trigonal Hg$_2$SeTe (space group P3m1), +0.75% [1-100] uniaxial strain by rev-vdW-DF2 -> cell volume per atom 33.7 Å³ per atom
monoclinic Ti$_2$Zr$_4$N$_3$ (space group Cm) by PBEsol -> lowest Γ-point phonon frequency excluding acoustic modes (imaginary reported as negative) 123.2 cm-1, electron-phonon coupling constant λ 0.501, electron mean free path at 300 K 2.101 nm
rhombohedral LaCl$_2$Br (space group R-3m) by r2SCAN+D3(BJ) -> formation energy from the elements -2.56 eV per atom
tetragonal Cs$_2$SnCl$_5$I (space group I4mm), with the lattice vectors of Cs$_2$GeCl$_5$I by N12 -> lowest Γ-point phonon frequency excluding acoustic modes (imaginary reported as negative) -32.89 cm-1, orientationally averaged electronic relative permittivity ε$_r$,∞ 2.971, long-wavelength refractive index n$_∞$ averaged over polarisation directions 1.724
hexagonal Ag$_3$Ga (space group P-6m2) by r2SCAN -> calculated density 9.587 g cm⁻³, mean nearest-neighbour distance 2.813 Å, a 2.936 Å, unit-cell edge length c 9.123 Å, mean Ga-site bond distance (CN = 12) 2.860 Å
TaNbBi2 (space group Pmm2), -2% biaxial strain in the (010) plane by PET-MAD-S 1.6 (machine-learned potential) -> total energy per atom referenced to zero strain 9.303 meV per atom, average in-plane stress (tensile positive) -3.289 GPa
tetragonal Ta$_4$Si$_3$GeS$_4$ (space group I-42m) by r2SCAN+rVV10 (remark: without LO-TO splitting) -> highest-frequency Γ mode without LO–TO splitting 484 cm-1
tetragonal PtNiCu$_2$ (space group I-4m2) by r2SCAN -> cell volume per atom 12.3 Å³ per atom